Crystal & Symmetry & Method & Magnetic moment [μ_B/atom] \\
\hline
O$_{6}$UV$_{2}$ & #162 & r2SCAN+U & 0.4 \\
InNiSe$_{3}$Zr & #63 & DFT-r2SCAN & 0.0 \\
LaMnS$_{3}$ & #62 & DFT-r2SCAN & 0.0 \\
GdYZr2Sb2 & I4mm & r2SCAN+rVV10 & 0.0 \\
O$_{8}$Sr$_{4}$TaV & #65 & r2SCAN+U & 0.0 \\
MnNiSe$_{3}$Sn & #11 & r2SCAN+rVV10 & 0.6 \\
K$_{4}$Pu$_{3}$Te$_{8}$Zr & #166 & r2SCAN+rVV10 & 1.0 \\
CrI$_{6}$Tl$_{2}$ & #225 & r2SCAN+U+rVV10 & 0.0 \\
Rb3Pa2S5Br2 & I4/mmm & r2SCAN+rVV10 & 0.0 \\
Ag$_{2}$F$_{8}$Mn & #164 & r2SCAN+U & 0.0 \\
Pu5Os3 & I4/mcm & DFT-r2SCAN & 3.2 \\
Rb$_{3}$S$_{8}$U$_{3}$V & #166 & r2SCAN+rVV10 & 0.7 \\
CaNbO$_{6}$W & #7 & r2SCAN+U & 0.0 \\
CeNpO$_{6}$Tl$_{2}$ & #225 & r2SCAN+U & 0.0 \\
Fe$_{2}$NiPd & #123 & DFT-r2SCAN & 1.8 \\
Mn$_{4}$NbTi$_{3}$ & #47 & DFT-r2SCAN & 0.3 \\